First-principles data

We ran r²SCAN+rVV10 on boron substituting for carbon (BC) in C4CoHgN4Se4 (I-4) (25% B substitution) (remark: doubtful: it relaxed to a cell whose proportions differ from the given one's by over 8%) and found that its total magnetization of the cell is 4 μ_B and its maximum site-projected spin moment is 2.623 μ_B. When lead substituting for germanium (PbGe) (site 3 of 3) in Cu3Ge5K2O14 (P-1) (1/5 substitution) is calculated with PBEsol, the total magnetization of the cell is 3 μ_B and the maximum site-projected spin moment is 0.605 μ_B. When copper substituting for zinc (CuZn) (site 1 of 7) in MgO8Zn7 (R3m) (1/21 substitution) is calculated with PBEsol+U, the total magnetization of the cell is 1 μ_B and the maximum site-projected spin moment is 0.676 μ_B. We ran BEEF-vdW on nickel substituting for indium (NiIn) in InN (indium(III) nitride) (F-43m) (12.5% Ni substitution) (remark: doubtful: the moment doesn't fit the electron count, so bands are partly filled on this k-mesh) and found that its total magnetization of the cell is 2.749 μ_B and its maximum site-projected spin moment is 1.564 μ_B. We ran r²SCAN+rVV10 on cadmium substituting for copper (CdCu) in CuRb2Se4Ta (P-1) (1/4 substitution) and found that its total magnetization of the cell is 1 μ_B and its maximum site-projected spin moment is 0.236 μ_B. We ran PBEsol on N substituting for O in Sr2OBr2 (Ibam) (1 in 6) and found that its total magnetization of the cell is 1 μ_B and its maximum site-projected spin moment is 0.769 μ_B. When cobalt substituting for tin (CoSn) in ilmenite-type calcium tin oxide (1/8 substitution) is calculated with PBEsol, the total magnetization of the cell is 1 μ_B and the maximum site-projected spin moment is 0.767 μ_B. When the neutral magnesium vacancy (VMg) in MgNa2Se4Zr (P2/m) (simulation box of 32 atoms) is calculated with BEEF-vdW (remark: doubtful), the total magnetization of the cell is 0.148 μ_B and the maximum site-projected spin moment is 0.018 μ_B. We ran HSE06 on P substituting for O in AmO2 (Fm-3m) (1 in 16) and found that its total magnetization of the cell is 39 μ_B and its maximum site-projected spin moment is 4.931 μ_B. When tungsten substituting for vanadium (W(V)) in Ca3V2O8 (calcium orthovanadate) (C2/m) (1/8 substitution) is calculated with r²SCAN, the total magnetization of the cell is 1 μ_B and the maximum site-projected spin moment is 0.718 μ_B. We ran r²SCAN on a neutral Cl vacancy in Cs2AgFeCl6 (Fm-3m) (40-atom cell) (remark: not the ground state) and found that its total magnetization of the cell is 19 μ_B. When tantalum substituting for strontium (TaSr) in Sr2AlNbO6 (strontium aluminum niobate) (Fm-3m) (1/8 substitution) is calculated with LDA, the total magnetization of the cell is 0.998 μ_B and the maximum site-projected spin moment is 0.477 μ_B. We ran mBEEF on Ga substituting for P in Mg2PN3 (Cmc21) (1 in 6) and found that its total magnetization of the cell is 2 μ_B and its maximum site-projected spin moment is 0.369 μ_B. When bromine substituting for oxygen (BrO) (site 1 of 3) in CrFO4Y (C2/m) (1/16 substitution) is calculated with r²SCAN+rVV10, the total magnetization of the cell is 1 μ_B and the maximum site-projected spin moment is 0.781 μ_B. When silver substituting for niobium (AgNb) in LiNbO2 (lithium niobite) (P63/mmc) (1/8 substitution) is calculated with AM05 (remark: doubtful: the moment doesn't fit the electron count, so bands are partly filled on this k-mesh), the total magnetization of the cell is 0.863 μ_B and the maximum site-projected spin moment is 0.158 μ_B. When neutral interstitial sulfur (S(i)) in Mo3S5Te3Zr (P3m1) (simulation box of 36 atoms) is calculated with rVV10 (remark: doubtful), the total magnetization of the cell is 1.166 μ_B. When iron substituting for aluminum (FeAl) in zinc-blende aluminum antimonide (1/27 substitution) is calculated with TM, the total magnetization of the cell is 5.005 μ_B and the maximum site-projected spin moment is 3.412 μ_B. We ran PBEsol on silver substituting for zinc (AgZn) in Lu2O4Zn (C2/m) (1/4 substitution) and found that its total magnetization of the cell is 1 μ_B and its maximum site-projected spin moment is 0.263 μ_B. When neutral antisite lithium on the tellurium sublattice (LiTe) in HLi3O4Te (P21/m) (simulation box of 36 atoms) is calculated with r²SCAN+D3(BJ), the total magnetization of the cell is 3 μ_B and the maximum site-projected spin moment is 0.929 μ_B. We ran r²SCAN on a neutral Se vacancy in Ca2Mn2O2SSe (P1) (32-atom cell) and found that its total magnetization of the cell is 0.000 μ_B and its maximum site-projected spin moment is 3.996 μ_B. When sulfur substituting for arsenic (SAs) (site 2 of 4) in Al3As4B3Sb2 (P3m1) (1/12 substitution) is calculated with M05, the total magnetization of the cell is 1 μ_B and the maximum site-projected spin moment is 0.139 μ_B. When W substituting for Bi (3-fold site) in laitakarite (Bi4Se3) (R-3m) (1 in 16) is calculated with r²SCAN+rVV10, the total magnetization of the cell is 3 μ_B and the maximum site-projected spin moment is 2.155 μ_B. We ran optPBE-vdW on the neutral oxygen vacancy (VO) (2-fold site) in CsFeO8S2 (P-3) (simulation box of 36 atoms) (remark: not the ground state) and found that its total magnetization of the cell is 15 μ_B and its maximum site-projected spin moment is 4.029 μ_B. When the neutral selenium vacancy (VSe) in FeNa2Se2 (Ibam) (simulation box of 30 atoms) is calculated with vdW-DF2 (remark: not the ground state), the total magnetization of the cell is 22 μ_B and the maximum site-projected spin moment is 3.292 μ_B.